First-principles data

A substitutional Os impurity at the Zn site in wurtzite ZnO (P63mc) (charge +3, spin 1/2, about Cs symmetry, nucleus: Os with 5 O at 1.79 to 2.07 Å, part of the defect and with the most spin) was studied in PBEsol on HSE06 geometries (remark: transition-metal guests' couplings missed their lab check; the orbital term is left out, and may be large; the isotropic part lacks core polarization), where its ¹⁸⁹Os anisotropic hyperfine parameter b (A∥ = a + 2b) equals -73.3 MHz.
Within rev-vdW-DF2, atomic H adsorbed on Al-terminated θ-CuAl2(001) precovered with 21.9 H per nm² (1.46 nm² cell) (remark: this method missed its lab check on clean surfaces; the surface itself rearranges) is found to have a formation energy with H2(g) as the reference state of 0.29 eV and an E_ads − E_ads(clean surface), positive if weaker of 0.38 eV.
Within DFT (r2SCAN), a substitutional Tc impurity at the Al site in α-Al2O3 (net spin 1 μB at charge +3 and 2 μB at charge +2) (remark: one charge would lose its carrier to a band; from an extrapolated curve; such values missed their lab check) is found to have a structural relaxation energy of the q = +3 state from the atomic positions of the q = +2 state of 0.85 eV and a HR factor, q = +3, starting at the q = +2 geometry of 11.
C interstitial in a monoclinic HfO2(010) stack sandwiched between TiN(001) electrodes, with 3.7 more O atoms per nm² (in the electrode's outer plane at interface 1, 9.4×10¹³ per cm²) was studied in hybrid DFT (HSE06) (remark: one site in one model; another form of the defect shifts it differently; only its sign was checked against measurements), where its Δφbn (positive if EWF rises) equals 0.09 eV.
Within hybrid DFT (HSE06), a complex of one oxygen vacancy and 2 hydrogen atoms near the interface of amorphous Al2O3 with the β-Ga2O3(-201) substrate (3.1 Å into the amorphous Al2O3 from interface 1) (remark: one site in one model; a lower structure may be missing; the passivant doesn't stay bonded at the defect; its depth differs with its charge; not checked against measurements) is found to have a binding energy (positive if bound) relative to 2 separate atoms of interstitial H 5.3 Å into the amorphous Al2O3 (Fermi level at the VBM of β-Ga2O3) of -1.83 eV and a binding energy (positive if bound) relative to 2 separate atoms of interstitial H 5.3 Å into the amorphous Al2O3 (Fermi level at mid-gap of β-Ga2O3) of -1.83 eV.
Hf diffusion via vacancies in iridium oxide (IrO2) (P42/mnm) (on Ir's site, paired with a vacancy of Ir) was studied in PBEsol on r2SCAN geometries (remark: the same calculation in r2SCAN missed its lab check; a structure wasn't relaxed in its final electronic state), where its extrinsic diffusion activation energy (fixed vacancy concentration) equals 4.65 eV.
Within harmonic transition-state theory on RPBE//rev-vdW-DF2, the reaction CH3CH(CH3)OH* → CH3CH(CH2)OH* + H* on Rh(111) precovered with 1.9 (EtCp) per nm² (1.57 nm² cell) (remark: may be too fast, as any rise to the separated fragments isn't counted) is found to have a base-10 logarithm of the forward reaction rate constant in s⁻¹ at 200 °C of 3.1, a base-10 logarithm of the forward reaction rate constant in s⁻¹ at 300 °C of 4.7 and a base-10 logarithm of the forward reaction rate constant in s⁻¹ at 400 °C of 5.9.
The reaction Al-O + H2 → Al-H + H-O of one molecule with one Al-O bond in Al3O3N glass (at one 1.79 Å bond picked as typical, with the attacked Al bonded to 2 O and 2 N, and the leaving O to 3 Al at angles of 119° and 139° to the bond) was studied in PBE0-D3(BJ) on r2SCAN+rVV10 geometries (remark: a learned potential made the glass; the attacked bond doesn't fully break), where its computed supercell bandgap at the Γ point in the transition state equals 5.16 eV and its computed product-state energy gap of the cell at the Gamma point equals 5.41 eV.
Within DFT (r2SCAN), an O atom (bonded to 1 In, 1 Ga and 2 Zn; 2.84 Å from the defect) at interstitial H (charge +1; as a hydroxyl; nearest metals Zn at 2.4 Å, Zn at 2.4 Å, Zn at 2.4 Å, Zn at 2.6 Å and In at 2.7 Å) in In-Ga-Zn oxide (amorphous, 1:1:4 metal atomic ratio) (remark: not checked against measurements; a learned potential made the glass; includes a lasting rearrangement of the glass; without the cell's charged background, about 0.2 eV higher per unit of positive charge; with the core hole its sign may differ) is found to have an O 1s XPS binding energy shift (initial-state approximation) referenced to the mean of all O sites in the defect-free film of 0.19 eV and a change in the atom's initial-state O 1s binding energy on introducing the defect of -0.12 eV.
the dissociation of [Y(SO4)(H2O)7]⁺ into [Y(SO4)(OH)(H2O)6] and H⁺ in aqueous solution (ligand, in any protonation state: sulfate) was studied in PBE0-D3(BJ)/SMD//B3LYP-D4 with no outer waters and a literature proton hydration energy (remark: the same calculation in ωB97M-V/SMD missed its lab check; the method's mean absolute error on like measurements is 4.1 log units), where its ionisation constant pKa at 25 °C equals 10.8.
Within LAK with a full core hole on r2SCAN geometries, an O atom (neighbours Ga at 1.82 Å (which has 4 O), Ga at 1.90 Å (3 O), Zn at 1.96 Å (4 O); 3.5 Å from the defect) at an O vacancy (charge 0; the missing O was bonded to 3 Ga; nearest metals Ga at 1.5 Å, Ga at 1.9 Å, Ga at 2.1 Å, Zn at 3.2 Å and Zn at 3.6 Å) in amorphous gallium zinc oxide with an atomic Ga:Zn ratio of 1:1 (1 eV broadening, energy scale calibrated to ZnO's measured peak) (remark: not checked against measurements; a learned potential made the glass; includes a lasting rearrangement of the glass) is found to have a height of the only peak in the O K-edge absorption cross-section of 1.17 Mb.
Mg on B's site in BN (F-43m) (in its lowest form at each charge) was studied in HSEsol (remark: not checked against measurements), where its Ω_rel for q = +1 with EF at the valence-band maximum equals 9.8 Å^3, its charge-state +1 relaxation volume, Fermi level pinned to the conduction band edge equals 10.3 Å^3, its (dE_f/dε_∥)_min over orientations, (001) biaxial strain, tension positive, q = +1, EF = E_VBM equals -418 meV/%, its biaxial strain coefficient of the defect formation energy ((001) plane, tensile positive), highest value over all orientations, charge state +1, Fermi energy at the valence-band edge equals -374 meV/%, its lowest slope of formation energy vs. tensile strain among defect orientations, uniaxial stress along [110], charge +1, Fermi level at the valence band maximum equals -234 meV/% and its maximum strain derivative of the defect formation energy over orientations, uniaxial tension along [110], charge state +1, Fermi level at the VBM equals -189 meV/%.
SiMe2(NMe2)2 adsorbed on bare TiN(111), ending in Ti (coverage 1.08 per nm², intact) was studied in vdW-DF2 (remark: the same calculation in r2SCAN+rVV10 missed its lab check; at best metastable, as a reacted form is lower in r2SCAN+rVV10), where its adsorption energy E_ads (negative = exothermic) equals -0.71 eV.
Within PBEsol ΔSCF on r2SCAN+rVV10 geometries, an S atom (bonded to H and C, and to Hf of the surface) of intact adsorbed EtSH on a-HfO2 (6.7 F/nm²) (coverage 0.84 per nm²) (remark: its lab check passed, but had no case like this; one small patch, and a learned potential made the glass; the surface is metastable, as it has a lower form) is found to have a S 2p3/2 core-level binding energy (CLBE, from the surface's pre-adsorption vacuum level, aligned to one measured peak) of 169.59 eV.
a short-circuited RuO2(100)/HfO2(001)/RuO2(100) capacitor with a polar Pca2_1 film and O-terminated electrodes (8 cation planes thick, rutile RuO2 strained to fit the film, abrupt single-domain model, polarization counted from cubic fluorite, polarized from bottom to top, with one O moved from the film's outermost layer into the electrode at the top interface, one per 79 Å², neutral cell, planes counted from the interface that the polarization points away from) was studied in r2SCAN+rVV10 (remark: not checked against measurements; an electrode reconstructed), where its DOS at the Fermi level in cation layer 1 equals 0.068 per eV per cation, its DOS at the Fermi level in cation layer 2 equals 0.0041 per eV per cation, its DOS at the Fermi level in cation layer 3 equals 0.00054 per eV per cation, its DOS at the Fermi level in cation layer 4 equals 4.2e-05 per eV per cation, its DOS at the Fermi level in cation layer 5 equals 1.3e-05 per eV per cation and its DOS at the Fermi level in cation layer 6 equals 0.00011 per eV per cation.
single Ga atom on freestanding monolayer 1H-MoSe2 with a V_Mo defect (where it lands) was studied in r2SCAN+rVV10, where its Ga Bader charge equals 1.08 e, its Hirshfeld moment on Ga equals 0.07 μB, its net spin moment equals 3 μB and its shortest Ga-Se distance equals 2.58 Å.
solid Hf(C9H19O4Si2)2(OSiMe3)2 (C9H19O4Si2 has SMILES C[Si](C)(C)OC(=O)C=C([O-])O[Si](C)(C)C) (molecular crystal, space group C2/c, 2 formula units per primitive cell, hypothetical packing copied from the Zr analogue) was studied in PBE0-D4//rev-vdW-DF2 (remark: the same calculation in rev-vdW-DF2 missed its lab check on differences between like compounds; melting and decomposition are ignored; this method overstates metal-organics' vapor pressures, on average over tenfold), where its decadic logarithm of the saturation pressure p_sat in Pa at 25 °C equals -3.3, its decadic logarithm of the saturation pressure p_sat in Pa at 100 °C equals 1.9, its decadic logarithm of the saturation pressure p_sat in Pa at 150 °C equals 4.3, its decadic logarithm of the saturation pressure p_sat in Pa at 200 °C equals 6.2 and its T_subl at p_sat = 1 Torr equals 378 K.
An O atom (bonded to 2 In and 2 Ga; 3.46 Å from the defect) at interstitial H (charge -1; as a hydroxyl; nearest metals Ga at 2.7 Å, Ga at 2.7 Å, In at 2.8 Å, In at 2.8 Å and Ga at 3.2 Å) in amorphous indium gallium oxide with an atomic In:Ga ratio of 3:1 was studied in DFT (r2SCAN) (remark: not checked against measurements; a learned potential made the glass; metals trap two of the electrons, and in HSE06 such forms are almost never as stable as charge +1; includes a lasting rearrangement of the glass; without the cell's charged background, about 0.2 eV higher per unit of positive charge; with the core hole its sign may differ), where its O 1s XPS binding energy shift (initial-state approximation) referenced to the mean of all O sites in the defect-free film equals -0.07 eV and its change in the atom's initial-state O 1s binding energy on introducing the defect equals -0.18 eV.
Within HISS, interstitial H near the HfO2/GaAs(110) interface (6.2 Å into the GaAs from interface 2, the lower (110) face of GaAs against HfO2, bonded to 1 As + 1 Ga at charge +1, bonded to 1 Ga at charge -1) (remark: one site in one model; a metastable level in HSE06; its depth differs with its charge; the same calculation in HSE06 missed its lab check) is found to have a defect transition level (+1/0) above EV of GaAs of 1.48 eV.
Within rev-vdW-DF2, an ordered monolayer of the alkyne C14H26 (R-C≡CH → RCC* + ½ H2, R = dodecyl) on bare Ta(110) (4.35 molecules per nm², 1 per cell) (remark: not checked against measurements) is found to have a SAM formation energy per molecule vs the unfunctionalized surface and gas-phase precursor (negative if exothermic) of -4.86 eV, an area-normalized reaction energy with respect to the uncoated substrate and the vapor (negative values favorable) of -21.1 eV/nm² and a Φ_bare of 4.98 eV.
An O atom (bonded to 2 In and 1 Ga; to 2 In and 2 Ga without the defect; 2.88 Å from the defect) at interstitial H (charge -1; as a hydroxyl; nearest metals Ga at 2.4 Å, Ga at 2.5 Å, Ga at 2.5 Å, In at 2.9 Å and Ga at 3.2 Å) in amorphous indium gallium oxide with an atomic In:Ga ratio of 1:2 was studied in HSE06 on r2SCAN geometries (remark: such values missed their lab check; a learned potential made the glass; metals trap two of the electrons, and in HSE06 such forms are almost never as stable as charge +1; the sign means little, as η is near 1), where its nuclear quadrupole coupling constant C_Q of ¹⁷O equals -4.15 MHz.
Within r2SCAN+rVV10, one NO molecule in amorphous carbon-doped silicon oxide (SiCOH) with a methyl/Si molar ratio of unity (represented by Si22C22O33H66) (at one cell's lowest site, centred 2.64 Å from the nearest atom of the undisturbed glass, closest contact N to H 2.49 Å, at rest) (remark: the glass is a bond-switching model; the search can miss sites where the gas takes an electron or reacts) is found to have a total Bader charge of the molecule of -0.02 e, an integrated spin density on the molecule divided by the free-molecule value of 0.99, a bond length r of the molecule of 1.166 Å, a max. glass-atom displacement of 0.98 Å and a distortion energy of the glass matrix of 0.01 eV.
Within r2SCAN on HSE06 geometries, a substitutional Pt impurity at the Zr site in monoclinic ZrO2 (P21/c) (charge +2, spin 1, about C1 symmetry, nucleus: O with 1 Pt at 1.95 Å and 3 Zr at 2.27 to 2.65 Å, 3.02 Å from the atom with the most spin) (remark: a lower, rearranged state exists; in a test radical the isotropic part was over 25% off the all-electron value) is found to have an isotropic ¹⁷O HFCC of -16.0 MHz and a ¹⁷O anisotropic HFCC A_aniso (A∥ = A_iso + 2A_aniso) of -17.9 MHz.
electron-impact ionization of the gaseous tetrahydrofuran adduct of YCl3 with loss of neutral THF, giving YCl3⁺ and 2 electrons (thf: tetrahydrofuran) was studied in PBE0-D3(BJ)//ωB97X-D3(BJ) (remark: not checked against measurements), where its thermodynamic threshold energy at 0 K equals 11.95 eV.